Q: What does DFT (r2SCAN) give for L12 VCo3?
A: The maximum on-site magnetic moment is 1.13 μ_B, the spontaneous magnetization is 0.50 T and the magnitude of the spin polarization at the Fermi level is 93 %.